Formula & Symmetry & Case & Method & Remark & Result & experiment \\
\hline
NbMo15 & Pm-3m & neutral B interstitial, 32-atom cell, Nb-rich & GGA-PBEsol & - & defect formation enthalpy ΔHf 1.79 eV & - \\
FeKFCl2 & #123 & cesium dopant on a potassium site (Cs_K), 1 in every 6 substituted & HSE12 & doubtful & calculated largest eigenvalue gap in the neighborhood of the Fermi level 4.992 eV & - \\
InAg2Zr (110) & #99 & d_slab = 4.5 Å & LDA & - & D(E) averaged from about 0.2 eV below to about 0.2 eV above EF 0.954 states/eV per atom & - \\
CoFe3Ta2 & #194 & - & HSE & - & net spin moment 1.72 Bohr magnetons per atom & - \\
MnCu2SiS4 (100) & #121 & d_slab = 13.2 Å & HISS & doubtful: it includes the strain energy of another functional's geometry & surface energy σ 1.31 J/m2 & - \\
kyanite (Al2SiO5) & P-1 & Sn substituting for Si (site 2 of 2), 1 in 4 & r²SCAN & - & calculated largest eigenvalue gap in the neighborhood of the Fermi level 4.749 eV; calculated highest occupied to lowest unoccupied eigenvalue gap 4.749 eV & undoped Al2SiO5 (kyanite, P-1): band gap = 9.4 eV (300 K, normal-incidence specular reflectance) \\
Mo3NbTa2 (110) & #123 & d_slab = 4.5 Å & GGA-PBEsol & - & D(E) averaged from about 0.2 eV below to about 0.2 eV above EF 1.284 states/eV per atom & - \\
La7Sr (010) & #71 & d_slab = 11.4 Å & GGA-PBEsol & - & surface energy σ 0.80 J/m2 & - \\
SnZn8Mg3 & #156 & neutral tin-on-magnesium antisite (Sn_Mg) (next to 3 Mg, 1 Sn and 12 Zn), supercell of 36 atoms & r²SCAN & - & D(E) averaged from about 0.4 eV below to about 0.4 eV above EF 0.280 states/eV per atom & - \\
LiSn2BiSe4 & P2/m & neutral Li-on-Bi antisite, 32-atom cell, from the pure elements & mBEEF & doubtful: it includes the strain energy of another functional's geometry & defect formation enthalpy ΔHf -1.38 eV & - \\
Ag2GaAl4 & R-3m & - & GGA-PBEsol & - & formation energy from the elements -0.05 eV per atom & - \\
Zn3Cu2Ni & #164 & - & PET-OMat-S (machine-learned potential) & without LO-TO splitting & highest optical phonon frequency at Γ 212 cm⁻¹ & - \\
WZ indium monoarsenide & - & copper dopant on an indium site (Cu_In), 1 in every 18 substituted & optB88-vdW & doubtful: it includes the strain energy of another functional's geometry & energy of substitution 1.46 eV & - \\
ordered RuGe0.5Sn0.5 (110) & #123 & d_slab = 6.5 Å & HSE & doubtful: it includes the strain energy of another functional's geometry & surface energy σ 1.35 J/m2 & - \\
Sn4As3S & #65 & - & SevenNet-0 (machine-learned potential) & - & volume per atom 24.5 A^3/atom & - \\
Ir2YLaP2O2 & #99 & sulfur dopant on a phosphorus site (S_P) (site 1 of 2), 1 in every 8 substituted & vdW-DF-cx & doubtful: it includes the strain energy of another functional's geometry & energy of substitution 0.68 eV & - \\